Formula  Space group  Case  Method  Remark  Result
freestanding Hf₀.₅Zr₀.₅O₂ membrane with (-111) faces and 5 cation layers, derived from the monoclinic P21/c polymorph  -  alternating planes of hafnium and zirconium, uptake of 3 HCl per 44 Å² cell on each face  r2SCAN+rVV10  not checked against measurements  average cation Bader charge in cation layer 1 from the surface (averaged over both surfaces) 2.64 e; average cation Bader charge in cation layer 2 from the surface (averaged over both surfaces) 2.66 e; average cation Bader charge in cation layer 3 from the surface (averaged over both surfaces) 2.67 e
SiH₄ on the fully C–H terminated 4H-SiC(000-1) surface  -  molecularly adsorbed at 1.02 per nm²  RPA@PBEsol//r2SCAN+rVV10  not checked against measurements  energy of adsorption, negative when adsorption is favorable -0.12 eV
gaseous TiCl(NMe2)  -  name: chloro(dimethylamido)titanium  CCSD(T)//ωB97X-D3(BJ)  not checked against measurements; spin-contaminated  EA (vertical) 0.68 eV
SiO2 on Si(110)  -  O atom (bonded to 2 Si at 1.62 to 1.63 Å with an angle of 131°; 5.9 Å into the amorphous SiO2 from the interface) in a stack  r2SCAN ΔSCF on HSE06 geometries  atoms' shifts narrowly missed their lab check; one small model of the interface  O 1s CLS vs. mean BE inside a-SiO₂ 0.07 eV
Al-doped rutile TiO₂ with 1 Al replacing Ti and 1 interstitial H per 8 formula units  -  most stable arrangement found, (001)-oriented film, 0% in-plane biaxial strain, P1 symmetry, axes of the ideal rutile cell, a ≤ b, monodomain, clamped-cell response at 0 K  LDA  the same calculation in r2SCAN+rVV10 missed its lab check; undoped rutile TiO2 comes out much too soft  directionally averaged static relative permittivity ε_r 118; out-of-plane static κ 123; static relative permittivity along the a axis 99.9; static dielectric constant along b 130; c-axis static κ 123
bare (110) face of molybdenum  -  reaction MoCl5 → MoCl4* + Cl* at a full inhibitor layer of C6H6 (bound by C6H6 → C6H5* + ½ H2; 2.6 per nm²), less one molecule per cell,, A = 1.54 nm² per cell  rev-vdW-DF2//r2SCAN+rVV10  not checked against measurements  reaction energy from the separated reactants to the adsorbed products -5.83 eV
AlN(0001) fully covered by NH₂ and NH₃ in a 3:1 ratio, one per top Al site  -  reaction N-H* + Hf(NO3)4 → N-Hf(NO3)3* + HNO3, A = 1.00 nm² per cell  ωB97M-V//r2SCAN+rVV10  r2SCAN+rVV10 missed its lab check on barriers; a higher saddle may lie on the way; the adsorbed molecule has a nearly broken bond; the polar slab has an unscreened field  activation barrier from the adsorbed state 2.14 eV
gas-phase reaction TaCl5 + H2S → TaCl4(SH) + HCl  -  -  r2SCAN-D4//PBE0-D3(BJ)  not checked against measurements  ΔH_rxn at 298 K 26.0 kJ mol⁻¹
RuO₄ adsorbed on a bare NiSi(010) slab, Pnma convention with the shortest lattice constant along b  -  molecularly adsorbed at 0.89 per nm²  vdW-DF2  may include a relaxation of the slab itself; partly dissociated, with a bond stretched by over 18%; the thin slab distorts; the surface is metastable, as it has a lower form; at best metastable, as a reacted form is lower in r2SCAN+rVV10  shortest O(adsorbate)-Si(surface) bond length 1.62 Å
native-oxide model for ruthenium consisting of a disordered RuO₂ layer on Ru(0001) with 3.8 OH per square nanometre  -  reaction MoCl5 → MoCl4* + Cl* at a full inhibitor layer of bis(dimethylamino)dimethylsilane (bound by SiMe2(NMe2)2 + H* → SiC4H12N* + C2H7N; 1.9 per nm²), A = 1.57 nm², P = 10 Pa  transition-state theory on optB88-vdW//r2SCAN+rVV10  not checked against measurements; from a constrained structure, not a true saddle; its electronic state is in doubt; one patch of a glass that a learned potential made; other bonds change too; with estimated vibrations  log10(k_rev/s⁻¹) at 400 °C 10.1
amorphous 4:1:1 indium-gallium-zinc oxide  -  In atom (with a share of the trapped electrons; neighbours O at 2.16, 2.23, 2.37 and 2.38 Å; nearest metal In at 2.97 Å; 3.39 Å from the defect) at interstitial H (charge -1; as a hydroxyl; nearest metals In at 2.4 Å, Zn at 2.6 Å, In at 2.8 Å, In at 2.8 Å and In at 3.1 Å)  LAK on r2SCAN geometries  such values missed their lab check, which had only other elements; a learned potential made the glass; metals trap two of the electrons, and in HSE06 such forms are almost never as stable as charge +1; includes a lasting rearrangement of the glass; the sign means little, as η is near 1  ¹¹⁵In quadrupolar coupling constant C_Q -238 MHz; EFG asymmetry parameter η 0.93
the intermediate in the aqueous cleavage of the Ge-Si bond of GeH(SiH3)2-SiH3 (a cluster model of SiGe) by OH⁻  -  3 further explicit waters, etchant at 1 mol/L, direct path with no adduct; at this point: with the bond broken and a new group on the center  B3LYP-D4/C-PCM  -  Ge(central)–Si(leaving) bond length 4.137 Å; Ge–O bond distance (new bond) 1.844 Å; ∠(new ligand–central atom–leaving group) 50 deg
Cu(111) with an adatom  -  reaction Cu(hfac)* + Hhfac(g) → Cu(hfac)2* + 0.5 H2(g) at the added Cu atom (originally bonded to 3 Cu), surface area of 1.37 nm² per cell  r2SCAN+rVV10  not checked against measurements; a state may be metastable; crowded by its periodic images  energy change on ligand uptake -0.94 eV
Pt(111) slab, initially bare, with H surface coverage of 22.5 atoms per square nanometre  -  surface area of 0.80 nm² per cell  r2SCAN+rVV10  a rebuilt layer, which a real surface needn't reach; r2SCAN+rVV10's magnetism here may be an artefact  N_broken (back bonds, per cell) 8
dried amorphous SiO2, with strained, exposed Si and 1.4 free OH per nm²  -  surface O atom (bonded to Si, and to Zr of the adsorbate; 0.8 Å below the adsorbate-free surface's top heavy atom) beside reacted ZrCl4 (split into Cl3Zr (on O) and Cl (on Si)), coverage 0.69 per nm²  r2SCAN ΔSCF on r2SCAN+rVV10 geometries  its lab check passed, but had no case like this; one small patch, and a learned potential made the glass; the surface is metastable, as it has a lower form; other products may be lower  BE(O 1s) relative to E_vac of the surface prior to adsorption (single-line experimental calibration) 537.44 eV; O 1s core-level shift with respect to the substrate line -0.73 eV; initial-state component of the O 1s binding energy shift with respect to the substrate line 0.06 eV; core-hole screening contribution to the O 1s BE shift relative to the substrate signal -0.79 eV
TiSi₂ (titanium silicide)  Fddd, orthorhombic  random substitution of silicon by titanium, Si-site fraction 4%, overall site fraction 2.9/100  r2SCAN on PBEsol geometries  -  density of states at the Fermi level 0.42 states/(eV atom)
one calcium atom on a suspended hexagonal BN single layer with a four-atom nanopore centred on a missing N site, its three neighbours also missing  -  -  HSE06+rVV10 on r2SCAN+rVV10 geometries  the same calculation in r2SCAN+rVV10 missed its lab check  E_sheet + E_free atom − E_sheet+atom at the most stable site 8.50 eV; most favorable site energy, adatom on the perfect sheet as reference -8.28 eV
amorphous HfO₂ with 6.7 OH/nm²  -  reaction Hf(NMe2)4 → HfC8H24N4(H)* (in which the surface's O-H bond parts, with what it took from the surface in brackets; Hf(NMe2)4 = tetrakis(dimethylamido)hafnium) at a full inhibitor layer of trichloro(propyl)silane (bound by Si(nPr)Cl3 + H* → SiC3H7Cl2* + HCl; 2.5 per nm²), less one molecule per cell,, A = 1.19 nm², P = 10 Pa  transition-state theory on r2SCAN+rVV10  not checked against measurements; one patch of a glass that a learned potential made; with estimated vibrations  log10 of the attempt frequency for reaction from the adsorbed state in s⁻¹ at 250 °C 11.7; log10 of the rate constant from the adsorbed state in s⁻¹ at 250 °C 11.2
CN-covered Mo/Si-terminated tetragonal MoSi₂(110)  -  in-plane cell area 1.25 nm²  RPBE//rev-vdW-DF2  not checked against measurements; at best metastable in rev-vdW-DF2  Ē_f per adsorbate (θ = 8.0 nm⁻², zero of energy: CH₄(g), NH₃(g), H₂(g)) 3.24 eV
non-defective Si–O linkage near the a-SiO₂/a-InGaZnO₄ heterointerface (model 2)  -  2.1 Å into the amorphous SiO2 from interface 1, total charge 0, reaction: Si-O + a free H atom → Si• + H-O  HSE06  one path at one site in one model; an end point may not be fully relaxed; the path dips below its start; the path dips below its end; not checked against measurements  ΔE = E_final − E_initial 0.32 eV
rutile TiO2 with 1 Sn for Ti in 8 formula units  -  (110) film clamped to the lattice of RuO2, space group C2/m, the ideal rutile cell's axes a ≤ b  r2SCAN+rVV10  not checked against measurements; functionals disagree on whether it's polar; undoped rutile TiO2 comes out much too soft; includes local shifts around the defects  polarization P from ionic displacements and formal charges 0.0 μC/cm²
amorphous InGaZnO4  -  Zn atom (neighbours O at 1.93, 1.99 and 2.09 Å; H at 1.68 Å; nearest metal Ga at 3.09 Å; 1.68 Å from the defect) at interstitial H (charge -1; as H on metal; nearest metals Zn at 1.7 Å, Ga at 1.7 Å, Zn at 2.7 Å, Ga at 3.2 Å and Ga at 3.2 Å)  HSE06 on r2SCAN geometries  such values missed their lab check; a learned potential made the glass; usually not the lowest form at this charge; the sign means little, as η is near 1  zinc-67 quadrupolar coupling C_Q -16.1 MHz; EFG asymmetry parameter η 0.93
gas-phase reaction SnH2 → Sn + H2  -  -  ωB97M-V//PBE0-D3(BJ)  not checked against measurements; spin-orbit coupling is treated only roughly  ΔH_rxn at 298 K 60.1 kJ mol⁻¹; ΔG (298 K, 1 bar) 39 kJ mol⁻¹; ΔG (500 K, 1 bar) 25 kJ mol⁻¹; ΔG (700 K, 1 bar) 9 kJ mol⁻¹
non-crystalline Si₃N₄ with 4.3 surface NH₂ and 4.3 surface NH per square nanometer  -  reaction [C5H7O2]* + HfI4 → I* + [C5H7O2]HfI3 at a full inhibitor layer of acetylacetone (enol) (bound by Hacac + NH2* → C5H7O2* + NH3; 3.4 per nm²), A = 1.16 nm² per cell  r2SCAN+rVV10  one patch of a glass that a learned potential made; the slab has a lower form  Bader charge of the reacting Si atom at the transition state 2.98 e; Bader charge of the reacting O atom at the transition state -1.24 e; Bader charge of the reacting Hf atom at the transition state 2.29 e; Bader charge of the reacting I atom at the transition state -0.55 e